Simulation summary

Formula & Case & Theory & Remark & Result \\
\hline
rutile GeO$_2$ & manganese-for-germanium substitution, charge 0, spin 3/2, about D2h symmetry & r2SCAN on HSE06 geometries & - & combined contribution of all germanium atoms to the net spin magnetisation 0.03 electrons; combined contribution of all manganese atoms to the net spin magnetisation 2.80 electrons; combined contribution of all oxygen atoms to the net spin magnetisation 0.17 electrons \\
Ge & defect pair of indium at a substitutional site and a lattice vacancy, measured cell parameters, q = 0, total spin 1/2, roughly C2h & DD-PBE0 on HSE06 geometries & probably depends on the cell's size; sensitive to the k-mesh & combined contribution of all germanium atoms to the net spin magnetisation 0.99 electrons; combined contribution of all indium atoms to the net spin magnetisation 0.01 electrons \\